amorphous Si0.9B0.1O1.95 on InAs
functional: dielectric-dependent PBE0
remark: a learned potential made the glass; this method failed its lab check
calculated insulator gap: 10.020 eV

interface between amorphous B0.9Ti0.1O1.55 and MoS2 monolayer
functional: dielectric-dependent PBE0
remark: a learned potential made the glass; this method failed its lab check
calculated insulator gap: 8.672 eV

interface between amorphous P0.8B0.2O1.67N0.42 and 4H-SiC
functional: dielectric-dependent PBE0
remark: a learned potential made the glass
calculated insulator gap: 8.471 eV

amorphous Pr0.6Zr0.4O1.03N0.44 on 4H-SiC
functional: dielectric-dependent PBE0
remark: a learned potential made the glass; 4f levels left out
calculated insulator gap: 3.720 eV

interface between amorphous Hf0.8B0.2O1.16N0.5 and GaN
functional: dielectric-dependent PBE0
remark: a learned potential made the glass
calculated insulator gap: 4.569 eV

interface between amorphous MgO and WSe2 monolayer
functional: dielectric-dependent PBE0
remark: a learned potential made the glass; this method failed its lab check
calculated insulator gap: 5.660 eV

amorphous Tm0.9Y0.1O1.5 on GaN
functional: dielectric-dependent PBE0
remark: a learned potential made the glass; 4f levels left out
calculated insulator gap: 5.814 eV

interface between amorphous Si0.6Er0.4O1.8 and MoS2 monolayer
functional: dielectric-dependent PBE0
remark: a learned potential made the glass; this method failed its lab check; 4f levels left out
calculated insulator gap: 7.479 eV

amorphous B0.7Si0.3O1.65 on GaN
functional: dielectric-dependent PBE0
remark: a learned potential made the glass
calculated insulator gap: 10.208 eV

amorphous Ta0.6Ti0.4O2.3 on GaAs
functional: dielectric-dependent PBE0
remark: a learned potential made the glass; this method failed its lab check
calculated insulator gap: 5.302 eV

interface between amorphous MgTiO3 and Si
functional: dielectric-dependent PBE0
remark: a learned potential made the glass; this method failed its lab check
calculated insulator gap: 5.236 eV

interface between amorphous Si0.6B0.4O1.8 and GaN
functional: dielectric-dependent PBE0
remark: a learned potential made the glass
calculated insulator gap: 10.394 eV

interface between amorphous Hf0.6Zr0.4O2 and MoS2 monolayer
functional: dielectric-dependent PBE0
remark: a learned potential made the glass; this method failed its lab check
calculated insulator gap: 5.797 eV

amorphous Sr0.8Nb0.2O1.3 on 4H-SiC
functional: dielectric-dependent PBE0
remark: a learned potential made the glass
calculated insulator gap: 5.031 eV

interface between amorphous ScO0.91N0.39 and Ge
functional: dielectric-dependent PBE0
remark: a learned potential made the glass; this method failed its lab check
calculated insulator gap: 3.968 eV

interface between amorphous Ga0.8Hf0.2O1.37N0.15 and GaN
functional: dielectric-dependent PBE0
remark: a learned potential made the glass
calculated insulator gap: 4.507 eV

interface between amorphous ZrO2 and GaSb
functional: dielectric-dependent PBE0
remark: a learned potential made the glass; this method failed its lab check
calculated insulator gap: 5.448 eV

interface between amorphous P2O5 and MoS2 monolayer
functional: dielectric-dependent PBE0
remark: a learned potential made the glass; this method failed its lab check
calculated insulator gap: 8.908 eV

interface between amorphous Dy0.9Si0.1O1.55 and GaN
functional: dielectric-dependent PBE0
remark: a learned potential made the glass; 4f levels left out
calculated insulator gap: 5.625 eV

interface between amorphous Al0.5Ti0.5O1.07N0.46 and Ge7Sn
functional: dielectric-dependent PBE0
remark: a learned potential made the glass; this method failed its lab check
calculated insulator gap: 4.098 eV

interface between amorphous Al2Ba2O5 and GaN
functional: dielectric-dependent PBE0
remark: a learned potential made the glass
calculated insulator gap: 5.555 eV

interface between amorphous Ca0.6Y0.4O1.2 and GaN
functional: dielectric-dependent PBE0
remark: a learned potential made the glass
calculated insulator gap: 5.188 eV

amorphous Er2Si2O7 on 4H-SiC
functional: dielectric-dependent PBE0
remark: a learned potential made the glass; 4f levels left out
calculated insulator gap: 7.301 eV

interface between amorphous AlScO3 and In2AsP
functional: dielectric-dependent PBE0
remark: a learned potential made the glass; this method failed its lab check
calculated insulator gap: 6.531 eV

interface between amorphous Ta0.7In0.3O2.2 and 4H-SiC
functional: dielectric-dependent PBE0
remark: a learned potential made the glass
calculated insulator gap: 5.412 eV

amorphous La0.6Zr0.4O1.7 on AlGaAs2
functional: dielectric-dependent PBE0
remark: a learned potential made the glass; this method failed its lab check
calculated insulator gap: 5.548 eV

amorphous Mg0.9Ge0.1O1.1 on InGaAs2
functional: dielectric-dependent PBE0
remark: a learned potential made the glass; this method failed its lab check
calculated insulator gap: 5.742 eV

interface between amorphous Ga0.8Nb0.2O1.7 and GaN
functional: dielectric-dependent PBE0
remark: a learned potential made the glass
calculated insulator gap: 5.407 eV

interface between amorphous BYO3 and GaN
functional: dielectric-dependent PBE0
remark: a learned potential made the glass
calculated insulator gap: 7.197 eV

interface between amorphous Ga0.6La0.4O1.5 and GaN
functional: dielectric-dependent PBE0
remark: a learned potential made the glass
calculated insulator gap: 5.196 eV

interface between amorphous Al2Si2O7 and WS2 monolayer
functional: dielectric-dependent PBE0
remark: a learned potential made the glass; this method failed its lab check
calculated insulator gap: 8.554 eV

interface between amorphous Ga0.7Ba0.3O1.35 and GaN
functional: dielectric-dependent PBE0
remark: a learned potential made the glass
calculated insulator gap: 5.065 eV